Crystal  Symmetry  System  Functional  Total spin moment m_s of the cell [μB]  Largest local magnetic moment (spin contribution) [μB]
K3AuSe2  R-3c, no. 167  neutral potassium vacancy, supercell size: 24 atoms  r2SCAN+D3(BJ)  1  0.086
ordered Sn0.5Ge0.5Si2N4  I-4, no. 82  neutral silicon-on-nitrogen antisite (next to 2 Si), supercell size: 28 atoms  LDA  0.998  0.468